Calculated properties

## 2H-CuAlO2, Al_i
r2SCAN with HSE06 band edges results
(-1/0) CTL above the VBM: 3.09 eV
(-1/0) CTL below the CBM: 0.41 eV

## rutile SnO2, (V_Sn–Ta_Sn) defect complex
PBE0 results
remark: Ta_Sn–v_Sn can rearrange into a lower defect
(-3/-2) CTL above the VBM: 2.59 eV

## cubic K2PtBr6 (space group Fm-3m), (111) surface, ending in KBr3 over Pt
r2SCAN+rVV10 results
γ_surf: 0.16 J/m²

## KBrO4 (100) (space group No. 62), O termination above K
r2SCAN results
γ_surf: 0.23 J/m²

## mercury cadmium telluride (HgCd3Te4) (space group No. 115), Te_Hg, in the growth that favours it most
r2SCAN+rVV10 with HSE06 band edges results
remark: further charges may be stable
charge-state +2 formation energy (EF at the VB maximum): 0.69 eV
charge-state +1 formation energy (EF at the VB maximum): 0.83 eV
charge-state 0 formation energy (EF at the VB maximum): 1.18 eV
charge-state -1 formation energy (EF at the VB maximum): 2.09 eV
charge-state -2 formation energy (EF at the VB maximum): 2.88 eV

## K2GeAs2 (space group No. 72), As_Ge, in the growth that favours it most
r2SCAN+rVV10 with HSE06 band edges results
charge-state +1 formation energy (EF at the VB maximum): 0.33 eV
charge-state 0 formation energy (EF at the VB maximum): 0.92 eV
charge-state -1 formation energy (EF at the VB maximum): 2.03 eV

## zirconium titanium oxide (ZrTiO4) (space group No. 13), Al_Ti
r2SCAN with HSE06 band edges results
full width at half maximum of the emission band at 300 K for electron capture at charge 0: 0.66 eV

## barium aluminum arsenide (Ba3Al2As4) (space group No. 62), (011) slab, Ba termination above As
r2SCAN+rVV10 results
γ_surf: 0.78 J/m²